Simulation summary

Compound	Case	Functional	Remark	Result
the reaction SiH4* + Br* → SiH3* + HBr* on Mo(110) precovered with 6.2 Br per nm²	1.12 nm² cell	harmonic transition-state theory on rev-vdW-DF2	this method missed its lab check on clean surfaces' barriers; an adsorbed state may be short-lived; the barrier may be too high, as the path starts above the reactants' lowest state; only an estimate, as no saddle converged; further bonds break past the saddle	log10 of the backward rate constant in s⁻¹ (300 °C, per site at unit coverages) 7.5
Si₂H₆(ads) → SiH₃SiH₂(ads) + H(ads) on C54-TiSi₂(131) (Si/Ti termination, a < b < c)	-	harmonic transition-state theory on RPBE//rev-vdW-DF2	an adsorbate has partly split	log10 of the backward rate constant in s⁻¹ (300 °C, per site at unit coverages) 9.3
loss of one Cl atom from adsorbed SiClOH to the surface, forming SiOH* and Cl*, on Si-terminated MoSi₂(112) in the tetragonal phase	-	harmonic transition-state theory on r²SCAN+rVV10//rev-vdW-DF2	the same calculation in rev-vdW-DF2 missed its lab check on barriers; the surface itself rearranges; a lower minimum than the products' lies just after the saddle	log10 of the backward rate constant in s⁻¹ (300 °C, per site at unit coverages) 6.7
SiH₂N(C(CH₃)(NCH₃))(CH₃)* + H* formation from SiH₃N(C(CH₃)(NCH₃))(CH₃)* on a (101̄5)-oriented Ru surface	-	harmonic transition-state theory on rev-vdW-DF2	this method missed its lab check on barriers; it probably has a faster way to split	log10 of the backward rate constant in s⁻¹ (300 °C, per site at unit coverages) 9.7; log10 of the reaction probability per collision from the gas (300 °C) 0.0
reaction NbI₅* + H* → NbI₄* + HI* on Si-terminated NbSi₂(101̄2)	-	harmonic transition-state theory on RPBE//rev-vdW-DF2	the surface itself rearranges; further bonds break past the saddle	log10 of the backward rate constant in s⁻¹ (300 °C, per site at unit coverages) 3.0
reaction CH₃CH* → CH₃* + CH* on Si-terminated PtSi(011) (axes b < a < c)	-	harmonic transition-state theory on r²SCAN+rVV10//rev-vdW-DF2	the same calculation in rev-vdW-DF2 missed its lab check on barriers; the surface itself rearranges	log10 of the backward rate constant in s⁻¹ (300 °C, per site at unit coverages) -9.2
dissociation of Mo(HCl)NCl₂* into MoNCl₂* and HCl* on Mo/N-terminated β-Mo₂N(001)	-	harmonic transition-state theory on optB88-vdW//rev-vdW-DF2	the same calculation in rev-vdW-DF2 missed its lab check on barriers	log10 of the backward rate constant in s⁻¹ (300 °C, per site at unit coverages) 10.8
splitting of CoH(PF₂)(PF₃)* into CoH(PF₃)* + PF₂* on the mixed aluminum/cobalt-terminated CoAl(110) surface	-	harmonic transition-state theory on optB88-vdW//rev-vdW-DF2	the same calculation in rev-vdW-DF2 missed its lab check on barriers; a ligand is bound by another atom than usual; the program warned about an electronic state	log10 of the backward rate constant in s⁻¹ (300 °C, per site at unit coverages) 7.5
elementary step CCN(ads) → CN(ads) + C(ads) on tetragonal WSi₂(112) with Si termination	-	harmonic transition-state theory on rev-vdW-DF2	this method missed its lab check on barriers; the surface itself rearranges	log10 of the backward rate constant in s⁻¹ (300 °C, per site at unit coverages) 4.9
reaction Cu(cod)* → Cu* + cod* on Al-terminated θ-CuAl2(001)	cod: 1,5-cyclooctadiene	harmonic transition-state theory on RPBE//rev-vdW-DF2	the surface itself rearranges; the saddle has no imaginary mode on a rigid slab	log10 of the backward rate constant in s⁻¹ (300 °C, per site at unit coverages) 6.1
the reaction NiCl2* + SiCl3* → NiCl* + SiCl4* on Si-terminated NiSi2(111)	-	harmonic transition-state theory on rev-vdW-DF2	this method missed its lab check on barriers; only an estimate, as no saddle converged; further bonds break past the saddle	log10 of the backward rate constant in s⁻¹ (300 °C, per site at unit coverages) 8.2
the reaction SiC(CH3)(NCH3)2* → Me-amd* + Si* on Ir(111)	Me-amd: N,N'-dimethylacetamidinate	harmonic transition-state theory on RPBE//rev-vdW-DF2	no saddle was found on the path	log10 of the backward rate constant in s⁻¹ (300 °C, per site at unit coverages) -14.3
dissociation of adsorbed CH₂CC into CHCC* and H* on Si-terminated TaSi₂(101̄2)	-	harmonic transition-state theory on optB88-vdW//rev-vdW-DF2	the same calculation in rev-vdW-DF2 missed its lab check on barriers; the surface itself rearranges	log10 of the backward rate constant in s⁻¹ (300 °C, per site at unit coverages) 4.2
surface reaction IrF₆* + AlCl₃* ⟶ IrF₅* + AlCl₃F* on the Al/Ir-terminated IrAl(110) slab	-	harmonic transition-state theory on r²SCAN+rVV10//rev-vdW-DF2	the same calculation in rev-vdW-DF2 missed its lab check on barriers; only an estimate, as no saddle converged	log10 of the backward rate constant in s⁻¹ (300 °C, per site at unit coverages) -11.8
dissociation of adsorbed Co(CO)₂(NO) into adsorbed Co(CO)₂ and NO on the Si-terminated CoSi₂(111) surface	-	harmonic transition-state theory on RPBE//rev-vdW-DF2	only an estimate, as no saddle converged; a reactant or product has no intact minimum	log10 of the backward rate constant in s⁻¹ (300 °C, per site at unit coverages) 4.4
reaction Rh(acac)3* → Rh(acac)2* + acac* on Al/Rh-terminated RhAl(110)	acac: acetylacetonate	harmonic transition-state theory on RPBE//rev-vdW-DF2	DFT didn't follow the whole path	log10 of the backward rate constant in s⁻¹ (300 °C, per site at unit coverages) -1.2; log10 of the reaction probability per collision from the gas (300 °C) -30.0
TaBr_ads + H_ads -> Ta_ads + HBr_ads on Al₃Ta(110) (Al-terminated)	-	harmonic transition-state theory on r²SCAN+rVV10//rev-vdW-DF2	the same calculation in rev-vdW-DF2 missed its lab check on barriers	log10 of the backward rate constant in s⁻¹ (300 °C, per site at unit coverages) 12.4
splitting of CH₃CH(CH₂)NC(CH₂)NC(CH₃)CH₃* into CH₃CH(CH₂)NC(CH₂)N* + CH₃CCH₃* on the mixed nickel/silicon-terminated NiSi(111) surface	-	harmonic transition-state theory on rev-vdW-DF2	this method missed its lab check on barriers	log10 of the backward rate constant in s⁻¹ (300 °C, per site at unit coverages) 3.7
splitting of Al(C₂H₅)₂I* into Al(C₂H₅)I* + C₂H₅* on the mixed aluminum/scandium-terminated Al₃Sc(111) surface	-	harmonic transition-state theory on r²SCAN+rVV10//rev-vdW-DF2	the same calculation in rev-vdW-DF2 missed its lab check on barriers	log10 of the backward rate constant in s⁻¹ (300 °C, per site at unit coverages) 6.7; log10 of the reaction probability per collision from the gas (300 °C) 0.0
reaction Al(N(CH3)3)* → Al* + N(CH3)3* on Rh(111) precovered with 9.9 AlCl per nm²	1.01 nm² cell	harmonic transition-state theory on r²SCAN+rVV10//rev-vdW-DF2	the same calculation in rev-vdW-DF2 missed its lab check on clean surfaces' barriers; the layer rearranges into a higher form than its reference, and a lower one may exist; the saddle has no imaginary mode on a rigid slab; the surface itself rearranges; the slab's lower magnetic state isn't used; may be too fast, as any rise to the separated fragments isn't counted	log10 of the backward rate constant in s⁻¹ (300 °C, per site at unit coverages) 1.4